Crystal & System & Functional & Remark & Result \\
\hline
Cl diffusion along the coincidence interface of Cu(111) with Al-terminated α-Al$_2$O$_3$(0001) & 13:4 lattice match, 13.9° rotation, strains of -4.2% and -4.2% in Al$_2$O$_3$ & r2SCAN & this method missed its lab check; an idealized interface; the cell's two interfaces act on each other across the thin layer & energy difference between substitutional Cl and the most stable state of Cl there 0.27 eV \\
Cl diffusion along the coincidence interface of Rh(111) with two sheets of graphene & graphene strained by -1.6% and -1.6% to fit a 13:16 surface-cell match at 13.9° rotation & RPBE+D4 & the same calculation in r2SCAN missed its lab check; an idealized interface; its electronic state is unsure; its dispersion energy is unsure & energy difference between substitutional Cl and the most stable state of Cl there 0.00 eV; ΔE(Cl_Rh–V_Rh) vs. the lowest-energy Cl configuration there 0.81 eV; ΔE of the Cl interstitial or interstitialcy vs. the most stable Cl configuration there 0.01 eV \\